First-principles data

1T-VSeS (P3m1) | rev-vdW-DF2 | density of states within about 0.2 eV of the Fermi level 0.826 states/eV per atom | mean Fermi velocity 2.769 10⁵ m/s | shear modulus (Hill average) 33.60 GPa | Young's modulus (Hill average) 81.49 GPa | elastic constant C11 162.4 GPa | elastic constant C12 30.32 GPa
NiTi3S6 (R-3), -3% uniaxial strain along [1-100] | GFN1-xTB (tight binding) (remark: doubtful: it relaxed to a cell whose proportions differ from the given one's by over 8%) | density of states within about 0.2 eV of the Fermi level 2.036 states/eV per atom | energy relative to the unstrained cell 3.449 meV/atom | uniaxial stress, positive in tension -2.428 GPa